First-principles data

compound, symmetry, system, method, remark, net μ_spin per cell [Bohr magnetons], maximum local spin moment [Bohr magnetons]
trigonal Ba3Au2Zn2As4, "P-3m1, No. 164", "cadmium substitutional on gold (Cd_{Au}), 1 out of 6", optB88-vdW, doubtful, 0.163, 0.006